DFT results

[DFT (r2SCAN)] ordered CsCaP0.5As0.5 (P4mm), La_Ca, sublattice concentration 1/8: substitutional energy = 0.80 eV
[hybrid DFT (HSE06)] Ba2VN3 (Cmce), Ge_N (site 2 of 3), sublattice concentration 1/12: substitutional energy = 3.15 eV
[PET-MAD-S 1.6 (machine-learned potential)] GaB4P5 (Imm2), Si_B (site 1 of 2), sublattice concentration 1/12: substitutional energy = 0.59 eV
[DFT (r2SCAN)] Rh2PtAl (I-4m2), Pb substituting for Al, 1 in 8: substitutional energy = 2.50 eV
[DFT (LDA)] ordered Ga0.625Al0.375Sb (Cm), Ge_Al (site 2 of 3), sublattice concentration 1/6 (remark: doubtful: it includes the strain energy of another functional's geometry): substitutional energy = 0.92 eV
[DFT (LDA)] MgZrSb2 (P-3m1), Cu_Mg, sublattice concentration 1/9 (remark: doubtful: it includes the strain energy of another functional's geometry): substitutional energy = 1.17 eV
[r²SCAN+D3(BJ)] CsSnSb (P3m1), Te_Sb, sublattice concentration 1/9 (remark: doubtful: it includes the strain energy of another functional's geometry): substitutional energy = -0.02 eV
[PET-OMat-S (machine-learned potential)] ordered Mg0.5Cd0.5S0.25Te0.75 (Pm), As_S, sublattice concentration 1/4: substitutional energy = 1.80 eV
[MACE-MPA-0 (machine-learned potential)] BaMg2Sb2 (C2/c), Se_Sb, sublattice concentration 1/16: substitutional energy = -1.34 eV
[DFT (PBEsol)] Rb2KAs (P6_3/mmc), Si_As, sublattice concentration 1/8: substitutional energy = 2.51 eV
[DFT (r2SCAN)] MoIr2Co (Cmcm), Ni substituting for Co, 1 in 8: substitutional energy = -0.07 eV
[DFT (r2SCAN)] Ta2CrFe (Fm-3m), Cu_Fe, sublattice concentration 1/8: substitutional energy = 0.76 eV